Relaxed structures from a DFT study of Rh on Ni's site at the 1/2⟨110⟩ edge dislocation in Ni (Fm-3m)

They can include metastable forms and reference structures, such as a clean host or a free molecule. Learned potentials proposed many of the starting structures, and made any amorphous part.

The defect in the dipole's cell (Ni743Rh, net moment 478.5 μB), relaxed in RPBE with the first 504 atoms held:
744
Lattice="39.1815 0 0 0.065 24.6281 2.177 0 0 8.7077" pbc="T T T"
Ni 5.108 1.244 0.644
Ni 7.734 1.296 0.631
Ni 10.379 1.299 0.629
Ni 13.014 1.258 0.639
Ni 28.683 6.847 0.636
Ni 23.668 6.92 0.636
Ni 26.174 6.865 0.636
Ni 31.193 6.863 0.636
Ni 33.701 6.915 0.635
Ni 21.172 7.009 0.636
Ni 36.202 7.001 0.634
Ni 18.698 7.128 0.649
Ni 38.684 7.111 0.64
Ni 31.269 0.728 0.726
Ni 33.866 0.796 0.716
Ni 36.464 0.9 0.699
Ni 18.248 1.038 0.679
Ni 39.068 1.021 0.682
Ni 2.495 1.144 0.663
Ni 15.633 1.165 0.658
Ni 1.95 7.242 0.672
Ni 16.267 7.271 0.694
Ni 4.35 7.377 0.751
Ni 13.881 7.39 0.792
Ni 6.726 7.414 0.866
Ni 9.112 7.386 0.933
Ni 11.504 7.396 0.901
Ni 17.029 3.124 1.344
Ni 3.725 3.226 1.322
Ni 14.4 3.247 1.309
Ni 6.372 3.305 1.284
Ni 9.052 3.316 1.261
Ni 11.738 3.307 1.273
Ni 24.807 2.797 1.403
Ni 27.382 2.752 1.409
Ni 29.956 2.751 1.409
Ni 32.53 2.794 1.404
Ni 22.227 2.881 1.39
Ni 35.106 2.874 1.392
Ni 19.637 2.994 1.37
Ni 37.691 2.981 1.375
Ni 1.107 3.103 1.352
Ni 29.931 8.911 1.356
Ni 32.411 8.943 1.363
Ni 34.887 9.013 1.372
Ni 37.35 9.117 1.386
Ni 0.614 9.246 1.412
Ni 17.6 9.268 1.424
Ni 34.765 15.207 1.408
Ni 3.046 9.382 1.454
Ni 15.171 9.404 1.471
Ni 5.475 9.473 1.51
Ni 12.743 9.474 1.529
Ni 37.196 15.342 1.452
Ni 0.458 15.472 1.48
Ni 2.919 15.581 1.495
Ni 5.393 15.655 1.505
Ni 7.874 15.692 1.512
Ni 10.355 15.694 1.513
Ni 12.835 15.663 1.506
Ni 7.901 9.487 1.557
Ni 10.321 9.48 1.565
Ni 7.706 5.32 1.839
Ni 10.4 5.315 1.826
Ni 4.979 5.29 1.928
Ni 13.115 5.297 1.888
Ni 18.449 5.08 2.047
Ni 2.304 5.186 2.016
Ni 15.824 5.208 1.991
Ni 26.131 4.813 2.101
Ni 28.675 4.793 2.104
Ni 31.219 4.811 2.102
Ni 23.583 4.872 2.093
Ni 33.765 4.868 2.095
Ni 21.026 4.964 2.076
Ni 36.318 4.956 2.081
Ni 38.884 5.065 2.058
Ni 33.618 11.035 2.101
Ni 36.073 11.129 2.122
Ni 38.519 11.255 2.146
Ni 6.521 23.87 2.143
Ni 9.123 23.899 2.14
Ni 11.729 23.88 2.143
Ni 1.777 11.389 2.175
Ni 4.22 11.498 2.208
Ni 13.998 11.509 2.219
Ni 6.668 11.551 2.242
Ni 35.863 17.345 2.189
Ni 38.304 17.478 2.225
Ni 1.602 17.592 2.234
Ni 4.101 17.68 2.233
Ni 6.608 17.737 2.232
Ni 11.627 17.743 2.233
Ni 9.118 17.758 2.233
Ni 32.679 23.351 2.227
Ni 35.293 23.446 2.207
Ni 37.903 23.568 2.189
Ni 1.325 23.69 2.171
Ni 3.924 23.797 2.155
Ni 14.329 23.814 2.152
Ni 9.111 11.559 2.261
Ni 11.552 11.55 2.251
Ni 1.19 1.083 2.85
Ni 16.941 1.103 2.846
Ni 3.801 1.199 2.83
Ni 14.324 1.217 2.825
Ni 6.419 1.277 2.813
Ni 9.055 1.302 2.806
Ni 11.7 1.285 2.81
Ni 29.938 6.85 2.813
Ni 24.92 6.888 2.813
Ni 27.428 6.852 2.813
Ni 32.447 6.885 2.813
Ni 22.418 6.961 2.812
Ni 34.953 6.954 2.812
Ni 19.931 7.065 2.817
Ni 37.446 7.053 2.812
Ni 0.732 7.174 2.829
Ni 17.476 7.196 2.843
Ni 34.812 13.142 2.85
Ni 29.968 0.711 2.905
Ni 32.568 0.757 2.899
Ni 35.164 0.845 2.885
Ni 37.765 0.959 2.868
Ni 3.156 7.313 2.882
Ni 15.07 7.342 2.914
Ni 37.253 13.266 2.881
Ni 0.512 13.399 2.909
Ni 2.961 13.516 2.931
Ni 5.305 19.762 2.947
Ni 7.85 19.805 2.942
Ni 10.393 19.809 2.942
Ni 12.938 19.773 2.947
Ni 5.539 7.412 2.986
Ni 12.693 7.405 3.028
Ni 5.42 13.593 2.951
Ni 7.882 13.627 2.967
Ni 10.342 13.628 2.97
Ni 12.802 13.6 2.956
Ni 36.792 19.465 3.01
Ni 0.195 19.583 2.977
Ni 2.755 19.685 2.958
Ni 7.917 7.398 3.088
Ni 10.31 7.385 3.107
Ni 34.149 19.347 3.078
Ni 7.709 3.316 3.446
Ni 10.396 3.313 3.439
Ni 38.988 3.041 3.541
Ni 18.335 3.058 3.535
Ni 2.413 3.166 3.515
Ni 15.718 3.189 3.505
Ni 5.044 3.275 3.48
Ni 13.074 3.287 3.467
Ni 31.171 8.923 3.536
Ni 33.65 8.973 3.544
Ni 28.669 2.746 3.586
Ni 23.518 2.835 3.574
Ni 26.095 2.769 3.584
Ni 31.243 2.767 3.585
Ni 33.817 2.83 3.576
Ni 20.934 2.935 3.558
Ni 36.397 2.925 3.561
Ni 36.121 9.061 3.555
Ni 38.576 9.179 3.574
Ni 1.832 9.315 3.608
Ni 16.385 9.34 3.623
Ni 35.98 15.273 3.609
Ni 38.416 15.409 3.645
Ni 3.975 21.765 3.647
Ni 6.55 21.832 3.638
Ni 11.697 21.841 3.638
Ni 14.274 21.78 3.647
Ni 9.123 21.859 3.636
Ni 4.26 9.437 3.658
Ni 13.957 9.45 3.677
Ni 6.689 9.487 3.714
Ni 9.111 9.482 3.743
Ni 11.531 9.481 3.729
Ni 1.686 15.53 3.666
Ni 4.155 15.623 3.677
Ni 6.633 15.678 3.686
Ni 9.115 15.697 3.69
Ni 11.595 15.683 3.687
Ni 35.373 21.423 3.711
Ni 37.983 21.548 3.684
Ni 1.394 21.666 3.663
Ni 9.055 5.318 4.001
Ni 11.751 5.312 4.023
Ni 6.346 5.315 4.052
Ni 14.48 5.262 4.12
Ni 19.742 5.019 4.241
Ni 37.598 5.008 4.248
Ni 0.997 5.125 4.218
Ni 17.145 5.144 4.201
Ni 3.63 5.245 4.156
Ni 24.858 4.838 4.275
Ni 27.404 4.798 4.28
Ni 29.947 4.797 4.28
Ni 32.491 4.835 4.277
Ni 22.306 4.915 4.263
Ni 35.04 4.909 4.266
Ni 32.387 11.005 4.269
Ni 34.847 11.077 4.288
Ni 37.297 11.19 4.31
Ni 0.557 11.322 4.337
Ni 34.66 17.274 4.329
Ni 2.625 23.747 4.339
Ni 5.222 23.839 4.325
Ni 15.63 23.765 4.337
Ni 7.821 23.89 4.318
Ni 10.426 23.895 4.318
Ni 13.029 23.852 4.323
Ni 2.998 11.449 4.368
Ni 5.444 11.532 4.402
Ni 12.774 11.536 4.413
Ni 15.22 11.467 4.377
Ni 7.89 11.559 4.431
Ni 10.331 11.557 4.436
Ni 37.078 17.414 4.389
Ni 0.359 17.538 4.409
Ni 2.849 17.64 4.411
Ni 5.354 17.713 4.409
Ni 12.881 17.723 4.41
Ni 7.863 17.752 4.409
Ni 10.373 17.755 4.41
Ni 33.986 23.393 4.394
Ni 36.598 23.506 4.375
Ni 39.206 23.63 4.357
Ni 18.248 1.038 5.032
Ni 39.068 1.021 5.036
Ni 2.495 1.144 5.017
Ni 5.109 1.244 4.998
Ni 15.633 1.165 5.012
Ni 7.734 1.296 4.985
Ni 10.379 1.299 4.983
Ni 13.014 1.258 4.993
Ni 28.683 6.847 4.99
Ni 23.668 6.92 4.989
Ni 26.174 6.865 4.99
Ni 31.193 6.863 4.99
Ni 33.701 6.915 4.989
Ni 21.172 7.009 4.99
Ni 36.202 7.001 4.988
Ni 18.698 7.128 5.003
Ni 38.684 7.111 4.994
Ni 1.95 7.242 5.026
Ni 16.267 7.271 5.048
Ni 33.589 13.097 5.01
Ni 36.033 13.2 5.043
Ni 31.269 0.728 5.08
Ni 33.866 0.796 5.069
Ni 36.464 0.9 5.053
Ni 4.35 7.376 5.105
Ni 13.881 7.39 5.146
Ni 38.473 13.333 5.073
Ni 1.735 13.461 5.097
Ni 4.189 13.56 5.118
Ni 6.651 13.615 5.137
Ni 9.112 13.63 5.148
Ni 11.572 13.618 5.142
Ni 14.032 13.571 5.123
Ni 1.477 19.636 5.143
Ni 4.031 19.727 5.128
Ni 6.578 19.788 5.12
Ni 9.122 19.812 5.119
Ni 11.665 19.796 5.121
Ni 6.726 7.414 5.22
Ni 35.48 19.403 5.214
Ni 38.089 19.525 5.168
Ni 9.112 7.386 5.287
Ni 11.504 7.395 5.255
Ni 6.372 3.305 5.638
Ni 9.051 3.316 5.615
Ni 11.738 3.307 5.626
Ni 22.227 2.881 5.744
Ni 35.106 2.874 5.746
Ni 19.637 2.994 5.724
Ni 37.691 2.981 5.728
Ni 1.107 3.103 5.706
Ni 17.029 3.124 5.698
Ni 3.725 3.226 5.675
Ni 14.4 3.247 5.663
Ni 29.931 8.911 5.71
Ni 32.411 8.943 5.716
Ni 34.887 9.013 5.726
Ni 37.35 9.117 5.739
Ni 24.807 2.797 5.757
Ni 27.382 2.752 5.762
Ni 29.956 2.751 5.763
Ni 32.53 2.794 5.758
Ni 0.614 9.246 5.765
Ni 17.6 9.268 5.778
Ni 3.046 9.382 5.808
Ni 15.171 9.404 5.825
Ni 34.765 15.207 5.761
Ni 37.196 15.342 5.806
Ni 0.458 15.472 5.834
Ni 2.919 15.581 5.849
Ni 0.1 21.609 5.85
Ni 2.686 21.719 5.832
Ni 5.263 21.803 5.819
Ni 12.985 21.815 5.818
Ni 7.837 21.851 5.813
Ni 10.41 21.855 5.814
Ni 5.475 9.473 5.864
Ni 7.901 9.487 5.911
Ni 10.321 9.48 5.919
Ni 12.743 9.474 5.883
Ni 5.393 15.655 5.858
Ni 7.874 15.692 5.866
Ni 10.355 15.694 5.867
Ni 12.835 15.663 5.86
Ni 34.06 21.365 5.905
Ni 36.681 21.485 5.874
Ni 7.706 5.32 6.193
Ni 10.4 5.315 6.18
Ni 13.115 5.297 6.241
Ni 15.824 5.208 6.345
Ni 4.98 5.29 6.282
Ni 23.583 4.872 6.447
Ni 33.765 4.868 6.449
Ni 21.026 4.964 6.43
Ni 36.318 4.956 6.435
Ni 18.449 5.08 6.401
Ni 38.884 5.065 6.412
Ni 2.304 5.186 6.37
Ni 26.131 4.813 6.455
Ni 28.675 4.793 6.458
Ni 31.219 4.811 6.456
Ni 33.618 11.035 6.455
Ni 36.073 11.129 6.476
Ni 38.519 11.255 6.5
Ni 1.777 11.389 6.529
Ni 35.863 17.345 6.543
Ni 37.903 23.568 6.542
Ni 1.325 23.69 6.525
Ni 3.924 23.797 6.508
Ni 14.329 23.814 6.506
Ni 6.521 23.87 6.497
Ni 9.123 23.899 6.494
Ni 11.729 23.88 6.496
Ni 4.22 11.498 6.562
Ni 13.998 11.509 6.572
Ni 6.668 11.551 6.596
Ni 9.111 11.559 6.614
Ni 11.552 11.55 6.605
Ni 38.304 17.478 6.579
Ni 1.602 17.592 6.588
Ni 4.101 17.68 6.587
Ni 6.608 17.737 6.586
Ni 11.627 17.743 6.587
Ni 9.118 17.758 6.587
Ni 32.679 23.351 6.581
Ni 35.293 23.446 6.561
Ni 35.164 0.845 7.239
Ni 37.765 0.959 7.222
Ni 1.19 1.083 7.204
Ni 16.941 1.103 7.2
Ni 3.801 1.199 7.184
Ni 14.324 1.217 7.179
Ni 6.419 1.277 7.167
Ni 9.056 1.302 7.16
Ni 11.699 1.285 7.164
Ni 29.938 6.85 7.167
Ni 24.92 6.888 7.167
Ni 27.428 6.852 7.167
Ni 32.447 6.885 7.167
Ni 22.418 6.961 7.166
Ni 34.953 6.954 7.166
Ni 19.931 7.065 7.171
Ni 37.446 7.053 7.167
Ni 0.732 7.174 7.183
Ni 17.476 7.196 7.197
Ni 3.156 7.313 7.236
Ni 34.812 13.142 7.204
Ni 37.253 13.266 7.235
Ni 29.968 0.711 7.259
Ni 32.568 0.757 7.253
Ni 15.07 7.342 7.268
Ni 5.539 7.412 7.34
Ni 0.512 13.399 7.263
Ni 2.961 13.516 7.285
Ni 5.42 13.593 7.305
Ni 7.882 13.627 7.321
Ni 10.342 13.628 7.324
Ni 12.802 13.6 7.31
Ni 0.195 19.583 7.331
Ni 2.755 19.685 7.312
Ni 5.305 19.762 7.3
Ni 7.85 19.805 7.296
Ni 10.393 19.809 7.296
Ni 12.938 19.773 7.301
Ni 7.917 7.398 7.442
Ni 12.694 7.405 7.382
Ni 34.149 19.347 7.432
Ni 36.792 19.465 7.364
Ni 10.31 7.385 7.461
Ni 5.044 3.275 7.834
Ni 7.709 3.316 7.8
Ni 10.396 3.314 7.793
Ni 13.074 3.287 7.821
Ni 28.669 2.746 7.94
Ni 23.518 2.835 7.928
Ni 26.095 2.769 7.938
Ni 31.243 2.767 7.939
Ni 33.817 2.83 7.93
Ni 20.934 2.935 7.912
Ni 36.397 2.925 7.915
Ni 38.988 3.041 7.895
Ni 18.335 3.058 7.889
Ni 2.413 3.167 7.869
Ni 15.718 3.19 7.859
Ni 31.171 8.923 7.89
Ni 33.65 8.973 7.898
Ni 36.121 9.061 7.909
Ni 38.576 9.179 7.928
Ni 1.832 9.315 7.962
Ni 16.385 9.34 7.977
Ni 4.26 9.437 8.012
Ni 13.957 9.45 8.031
Ni 35.98 15.273 7.963
Ni 38.416 15.409 7.999
Ni 1.686 15.53 8.02
Ni 4.155 15.623 8.031
Ni 6.633 15.678 8.04
Ni 9.115 15.697 8.045
Ni 11.595 15.683 8.042
Ni 37.984 21.548 8.038
Ni 1.394 21.666 8.017
Ni 3.975 21.765 8.001
Ni 6.55 21.832 7.992
Ni 11.697 21.841 7.992
Ni 14.274 21.78 8.001
Ni 9.123 21.859 7.99
Ni 6.689 9.487 8.068
Ni 9.111 9.482 8.098
Ni 11.531 9.481 8.083
Ni 35.373 21.423 8.065
Ni 6.346 5.315 8.406
Ni 9.054 5.318 8.355
Ni 11.751 5.312 8.377
Ni 3.63 5.245 8.51
Ni 14.48 5.262 8.474
Ni 24.858 4.838 8.629
Ni 27.404 4.798 8.634
Ni 29.947 4.797 8.635
Ni 32.491 4.835 8.631
Ni 22.306 4.915 8.617
Ni 35.04 4.909 8.62
Ni 19.742 5.019 8.595
Ni 37.598 5.008 8.602
Ni 0.997 5.125 8.572
Ni 17.145 5.144 8.556
Ni 32.387 11.005 8.623
Ni 34.847 11.077 8.642
Ni 37.297 11.19 8.664
Ni 0.557 11.322 8.691
Ni 2.998 11.449 8.722
Ni 15.22 11.467 8.731
Ni 34.66 17.274 8.683
Ni 37.078 17.414 8.743
Ni 33.986 23.393 8.749
Ni 36.598 23.506 8.729
Ni 39.206 23.63 8.711
Ni 2.625 23.747 8.694
Ni 5.222 23.839 8.679
Ni 15.63 23.765 8.691
Ni 7.821 23.89 8.672
Ni 10.426 23.895 8.672
Ni 13.029 23.852 8.677
Ni 5.444 11.532 8.757
Ni 12.774 11.536 8.767
Ni 7.89 11.559 8.785
Ni 10.331 11.557 8.79
Ni 0.359 17.538 8.763
Ni 2.85 17.64 8.765
Ni 5.354 17.713 8.763
Ni 12.881 17.723 8.764
Ni 7.863 17.752 8.763
Ni 10.373 17.755 8.764
Ni 33.589 13.097 9.364
Ni 36.033 13.2 9.397
Ni 38.473 13.333 9.427
Ni 1.735 13.461 9.452
Ni 4.189 13.56 9.472
Ni 6.651 13.615 9.491
Ni 9.112 13.63 9.502
Ni 11.572 13.618 9.496
Ni 14.032 13.571 9.477
Ni 38.089 19.525 9.522
Ni 1.477 19.636 9.497
Ni 4.031 19.727 9.482
Ni 6.578 19.788 9.475
Ni 9.121 19.812 9.473
Ni 11.665 19.796 9.475
Ni 35.48 19.403 9.569
Ni 36.681 21.485 10.228
Ni 0.1 21.609 10.204
Ni 2.686 21.719 10.186
Ni 5.263 21.803 10.173
Ni 12.985 21.815 10.173
Ni 7.837 21.851 10.168
Ni 10.41 21.855 10.168
Ni 34.06 21.365 10.259
Ni 26.062 0.734 0.725
Ni 28.666 0.707 0.728
Ni 23.459 0.806 0.714
Ni 20.855 0.914 0.698
Ni 25.084 15.112 1.349
Ni 24.97 8.945 1.365
Ni 27.45 8.911 1.357
Ni 22.498 9.02 1.376
Ni 20.04 9.13 1.393
Ni 32.34 15.126 1.351
Ni 22.633 15.207 1.403
Ni 20.201 15.346 1.448
Ni 17.762 15.486 1.477
Ni 15.305 15.594 1.494
Ni 28.733 17.217 1.937
Ni 26.371 17.185 1.983
Ni 31.107 17.194 1.989
Ni 23.775 11.038 2.105
Ni 26.235 10.986 2.085
Ni 28.696 10.971 2.075
Ni 31.157 10.985 2.083
Ni 21.322 11.139 2.127
Ni 33.474 17.216 2.102
Rh 23.938 17.266 2.097
Ni 18.879 11.271 2.152
Ni 16.441 11.409 2.183
Ni 21.487 17.348 2.182
Ni 19.08 17.492 2.221
Ni 16.619 17.608 2.232
Ni 14.13 17.693 2.233
Ni 27.408 23.312 2.239
Ni 30.05 23.307 2.239
Ni 24.773 23.364 2.227
Ni 22.149 23.463 2.208
Ni 19.537 23.583 2.188
Ni 16.93 23.709 2.169
Ni 27.481 13.043 2.791
Ni 29.922 13.044 2.789
Ni 25.036 13.066 2.819
Ni 32.366 13.066 2.815
Ni 27.364 0.714 2.904
Ni 24.76 0.764 2.896
Ni 22.158 0.855 2.883
Ni 19.551 0.976 2.866
Ni 22.589 13.147 2.853
Ni 20.149 13.277 2.884
Ni 17.709 13.416 2.911
Ni 15.26 13.53 2.934
Ni 20.631 19.484 3.018
Ni 18.045 19.601 2.981
Ni 15.486 19.702 2.959
Ni 23.277 19.422 3.119
Ni 26.003 19.286 3.18
Ni 28.719 19.286 3.222
Ni 31.424 19.288 3.184
Ni 26.209 8.924 3.538
Ni 28.69 8.907 3.533
Ni 23.733 8.978 3.547
Ni 26.29 15.113 3.507
Ni 28.708 15.12 3.481
Ni 31.127 15.116 3.502
Ni 21.267 9.071 3.56
Ni 18.818 9.197 3.583
Ni 23.858 15.149 3.571
Ni 33.553 15.156 3.557
Ni 21.423 15.281 3.61
Ni 18.988 15.423 3.643
Ni 16.537 15.546 3.664
Ni 14.071 15.634 3.678
Ni 32.738 21.32 3.747
Ni 22.047 21.457 3.72
Ni 19.447 21.566 3.687
Ni 16.854 21.684 3.664
Ni 24.715 21.34 3.752
Ni 27.378 21.289 3.778
Ni 30.068 21.288 3.779
Ni 27.524 17.211 4.131
Ni 29.911 17.211 4.128
Ni 32.285 17.19 4.22
Ni 25.005 11.007 4.272
Ni 27.465 10.976 4.256
Ni 29.925 10.976 4.254
Ni 22.547 11.084 4.293
Ni 20.1 11.204 4.316
Ni 17.66 11.342 4.344
Ni 25.15 17.183 4.262
Ni 22.739 17.297 4.337
Ni 20.32 17.427 4.382
Ni 17.865 17.554 4.406
Ni 15.38 17.655 4.41
Ni 26.089 23.331 4.411
Ni 28.727 23.302 4.416
Ni 31.367 23.321 4.411
Ni 23.461 23.407 4.393
Ni 20.837 23.527 4.378
Ni 18.231 23.649 4.356
Ni 28.7 13.044 4.963
Ni 23.812 13.097 5.017
Ni 26.258 13.052 4.98
Ni 31.142 13.051 4.977
Ni 21.369 13.211 5.046
Ni 26.06 0.733 5.078
Ni 28.666 0.707 5.082
Ni 23.459 0.805 5.067
Ni 20.856 0.911 5.051
Ni 18.929 13.348 5.074
Ni 16.486 13.478 5.1
Ni 14.211 19.742 5.129
Ni 16.764 19.654 5.145
Ni 21.941 19.425 5.229
Ni 19.334 19.543 5.174
Ni 24.656 19.32 5.321
Ni 32.792 19.307 5.31
Ni 27.37 19.288 5.389
Ni 30.067 19.285 5.39
Ni 24.97 8.946 5.719
Ni 27.449 8.912 5.711
Ni 22.498 9.02 5.73
Ni 20.04 9.131 5.747
Ni 25.072 15.126 5.715
Ni 27.496 15.121 5.666
Ni 29.915 15.118 5.663
Ni 32.338 15.127 5.705
Ni 22.64 15.217 5.762
Ni 20.207 15.353 5.803
Ni 17.765 15.487 5.831
Ni 15.306 15.595 5.848
Ni 15.562 21.736 5.832
Ni 26.043 21.307 5.944
Ni 31.407 21.295 5.942
Ni 23.38 21.377 5.903
Ni 20.749 21.503 5.88
Ni 18.149 21.627 5.852
Ni 28.723 21.288 5.96
Ni 28.713 17.219 6.292
Ni 31.098 17.195 6.342
Ni 26.235 10.987 6.44
Ni 28.696 10.973 6.429
Ni 31.157 10.986 6.437
Ni 23.94 17.226 6.45
Ni 26.33 17.201 6.354
Ni 23.775 11.038 6.461
Ni 21.322 11.139 6.481
Ni 18.879 11.271 6.505
Ni 16.441 11.409 6.537
Ni 33.471 17.216 6.456
Ni 21.531 17.353 6.526
Ni 19.535 23.585 6.544
Ni 16.929 23.709 6.524
Ni 19.1 17.492 6.574
Ni 16.627 17.607 6.586
Ni 14.132 17.693 6.587
Ni 27.406 23.311 6.592
Ni 30.049 23.306 6.592
Ni 24.771 23.363 6.576
Ni 22.152 23.458 6.561
Ni 27.48 13.046 7.145
Ni 29.921 13.044 7.143
Ni 22.158 0.855 7.237
Ni 19.553 0.974 7.219
Ni 22.589 13.15 7.207
Ni 25.036 13.07 7.174
Ni 32.366 13.066 7.169
Ni 20.148 13.275 7.237
Ni 27.363 0.714 7.258
Ni 24.759 0.764 7.251
Ni 17.708 13.415 7.264
Ni 15.259 13.53 7.288
Ni 18.048 19.599 7.334
Ni 15.487 19.701 7.313
Ni 23.292 19.362 7.438
Ni 20.639 19.477 7.374
Ni 26.025 19.305 7.537
Ni 31.425 19.288 7.537
Ni 28.722 19.288 7.575
Ni 28.708 15.12 7.834
Ni 26.209 8.924 7.891
Ni 28.69 8.906 7.886
Ni 23.733 8.977 7.901
Ni 21.267 9.07 7.914
Ni 18.817 9.196 7.937
Ni 26.287 15.122 7.861
Ni 31.127 15.116 7.856
Ni 23.856 15.162 7.911
Ni 33.553 15.156 7.91
Ni 21.42 15.275 7.957
Ni 18.985 15.42 7.995
Ni 16.536 15.545 8.017
Ni 14.071 15.634 8.031
Ni 19.449 21.563 8.041
Ni 16.855 21.684 8.018
Ni 24.706 21.344 8.093
Ni 27.383 21.296 8.135
Ni 30.068 21.289 8.133
Ni 32.738 21.32 8.101
Ni 22.065 21.433 8.067
Ni 27.522 17.213 8.484
Ni 29.91 17.211 8.481
Ni 25.005 11.007 8.626
Ni 27.467 10.973 8.608
Ni 29.927 10.974 8.608
Ni 22.547 11.084 8.647
Ni 25.138 17.216 8.557
Ni 32.285 17.189 8.573
Ni 22.72 17.274 8.633
Ni 20.098 11.199 8.668
Ni 17.66 11.341 8.698
Ni 20.315 17.421 8.733
Ni 23.46 23.407 8.747
Ni 20.844 23.519 8.728
Ni 18.232 23.647 8.71
Ni 17.864 17.552 8.759
Ni 15.38 17.654 8.763
Ni 26.086 23.331 8.763
Ni 28.729 23.304 8.77
Ni 31.367 23.322 8.765
Ni 26.262 13.045 9.331
Ni 28.703 13.039 9.316
Ni 31.144 13.05 9.33
Ni 23.812 13.099 9.366
Ni 21.366 13.204 9.398
Ni 18.928 13.345 9.428
Ni 16.485 13.477 9.453
Ni 19.339 19.539 9.527
Ni 14.211 19.742 9.483
Ni 16.765 19.653 9.499
Ni 21.962 19.413 9.58
Ni 24.666 19.371 9.646
Ni 27.379 19.292 9.746
Ni 30.07 19.285 9.743
Ni 32.792 19.306 9.664
Ni 27.506 15.109 10.016
Ni 29.92 15.116 10.016
Ni 20.755 21.498 10.228
Ni 18.15 21.625 10.205
Ni 15.563 21.736 10.185
Ni 26.048 21.313 10.299
Ni 28.727 21.29 10.316
Ni 31.408 21.296 10.297
Ni 23.378 21.393 10.262
